Calculated properties

1. Mg3WO6 (space group #148), Al_Mg defect, under the most favorable growth conditions for the defect: r²SCAN with HSE06 band edges formation energy ΔEf with the Fermi level at the center of the bandgap -0.22 eV
2. Cu6SnWS8 (space group F-43m), Sm on Cu's site: r²SCAN with HSE06 band edges (remark: further charges may be stable) 0–0 transition energy for hole capture starting from charge state +1 0.95 eV, Franck-Condon shift dFC for capture of a hole by a center of charge +1 0.75 eV, mean phonon energy of the q → q + 1 hole-capture transition with q = +1 14 meV, lower limit on the Huang–Rhys factor for hole capture by a center of charge +1 54.3, crossing-point barrier for nonradiative multiphonon hole capture by the center in charge state +1 0.01 eV
3. NaPr(SeO4)2 (space group #2), self-trapped hole: r2SCAN energy gain of the trapped state over the delocalized state 0.90 eV, level energy relative to the VBM (E − E_VBM) 2.22 eV, lattice deformation energy 1.32 eV
4. Ba2Sc2Si2O (space group #139): HSE06 calculated bandgap in the monolayer limit 0.00 eV
5. Mg2Zn3SeS4 (space group I-4m2), Se vacancy: r²SCAN with HSE06 band edges (remark: further charges may be stable) ZPL of the conduction-band-to-defect transition (initial charge state +2) 1.77 eV, relaxation energy for electron capture in charge state +2 1.20 eV, mean phonon energy of the q → q − 1 electron-capture transition with q = +2 17 meV, lower limit of the Huang-Rhys parameter for electron capture at q = +2 68.7, classical barrier for electron capture by multiphonon emission at a center of charge +2 0.07 eV
6. magnetite (Fe3O4), (311) facet, terminated by 4 O over Fe and, on the other side, terminated by Fe over 4 O: r2SCAN average surface formation energy 1.18 J m⁻², isotropic part of the mean tensile surface stress -0.3 N/m
7. K6Si2O7 (space group P21/c), Tb on K's site, site 4e at 0.29 0.53 0.05, in the growth that favours it most: r²SCAN with HSE06 band edges (remark: further charges may be stable) formation energy ΔEf with the Fermi level at the center of the bandgap -0.10 eV
8. SrCa3Te4 (space group #65), I_Te defect, Wyckoff position 4i (0, 0.25, 0), at the chemical potential limit that most favours the defect: r²SCAN+rVV10 with HSE06 band edges formation energy at the VBM for charge state +1 -2.14 eV, formation energy at the VBM for charge state 0 0.13 eV
9. Ag2CdGeS4 (space group #121), (103) facet, terminated by S over Ge, from the bulk band edges: HSE06 IP 6.29 eV
10. CaSc2TiO6 (space group R3), Sc on Ti's site: r²SCAN with HSE06 band edges (remark: further charges may be stable) ZPL of the conduction-band-to-defect transition (initial charge state 0) 4.24 eV, relaxation energy for electron capture in charge state 0 1.22 eV, mean phonon energy of the q → q − 1 electron-capture transition with q = 0 63 meV, lower limit of the Huang-Rhys parameter for electron capture at q = 0 19.5, classical barrier for electron capture by multiphonon emission at a center of charge 0 1.87 eV, PL peak position for radiative electron capture by the 0 charge state 3.02 eV
11. La2MgPtO6 (space group P21/c), La vacancy: r²SCAN with HSE06 band edges (remark: further charges may be stable) trap level Et − Ev (−2/−3) 1.05 eV, trap depth Ec − Et (−2/−3) 2.84 eV
12. InGaZnO4 (space group #10), v_In–Ga_Zn center, alloy in an ordered configuration: HSE06 (remark: Ga_Zn–v_In can rearrange into a lower defect) binding energy of the complex (Ga_Zn^{+1} + v_In^{-2} → (Ga_Zn–v_In)^{-1}, positive means attraction) 0.76 eV, binding energy of the complex (Ga_Zn^{+1} + v_In^{-3} → (Ga_Zn–v_In)^{-2}, positive means attraction) 0.96 eV
13. LiGeBO4 (space group #82), F_O defect, under the most favorable growth conditions for the defect: r²SCAN with HSE06 band edges (remark: further charges may be stable) formation energy at the VBM for charge state +1 -2.25 eV, formation energy at the VBM for charge state 0 2.56 eV, formation energy at the VBM for charge state -1 7.28 eV
14. Hf2MoO6 (space group #2), (010) facet, terminated by Hf over O: r²SCAN+U surface energy per unit area 1.23 J m⁻²
15. YPd2Si2 (space group #139), (001) facet, terminated by a half layer of Si over 2 Pd: r2SCAN E_vac − EF 4.74 eV
16. CuInZrSe3 (space group Cmcm), F on Se's site, site 8f at 0 0.37 0.05: r²SCAN with HSE06 band edges trap level Et − Ev (+1/0) 0.79 eV, trap depth Ec − Et (+1/0) 0.00 eV
17. CdBe2Se3 (space group Fdd2), Al on Be's site, site 8a at 0 0 0.5: DD-RSH-CAM (remark: further charges may be stable) trap level Et − Ev (+1/−1) 3.27 eV, trap depth Ec − Et (+1/−1) 0.58 eV
18. LaP3O9 (space group #20), (010) facet, terminated by 2 O over 2 P, from the bulk band edges: HSE06 EA 3.71 eV
19. Zn3TeS2 (space group #9), (33-1) facet, terminated by Zn over Zn2TeS2, from the bulk band edges: HSE06 IP 6.11 eV
20. CsB3O5 (space group #19), (001) facet, terminated by a half layer of O over B, a half layer of O, O, Cs, B, B, O, O, O, O, B, B, Cs, O, 2 O, B, B, 2 O and O, from the bulk band edges: r2SCAN EA 1.61 eV
21. Tm3Al2 (space group P42/mnm), (101) surface, ending in Al over Tm: r2SCAN surface energy per unit area 1.29 J m⁻²
22. YScO3 (space group #73), Y_i defect: HSE06 trap level Et − Ev (0/−1) 5.19 eV, trap depth Ec − Et (0/−1) 0.45 eV, trap level Et − Ev (−1/−2) 5.27 eV, trap depth Ec − Et (−1/−2) 0.37 eV, trap level Et − Ev (−2/−3) 5.48 eV, trap depth Ec − Et (−2/−3) 0.16 eV
23. A-type La2O3, O_i–Ge_La center: HSE06 trap level Et − Ev (+3/+2) 0.76 eV, trap depth Ec − Et (+3/+2) 4.54 eV, trap level Et − Ev (+2/+1) 0.89 eV, trap depth Ec − Et (+2/+1) 4.42 eV, trap level Et − Ev (+1/−1) 1.68 eV, trap depth Ec − Et (+1/−1) 3.63 eV
24. γ-BiB3O6 (space group #14), N_O defect, 4e Wyckoff site, (x, y, z) = (0.15, 0.63, 0.62): r²SCAN with HSE06 band edges number of singly occupied orbitals in the +2 charge state 1, number of singly occupied orbitals in the +1 charge state 0.00, number of singly occupied orbitals in the 0 charge state 1, number of singly occupied orbitals in the -1 charge state 0.00